Formula	Symmetry	Functional	Result
CuO2Sn	No. 99	LDA+U	N(E) within ~0.2 eV of E_F 0.399 states/eV per atom; mean Fermi speed 3.471 10⁵ m/s
Hg6MgV	No. 187	DFT-PBEsol	N(E) within ~0.2 eV of E_F 0.653 states/eV per atom; spin polarization around the Fermi energy 39.51 %; maximum local spin moment 2.783 μB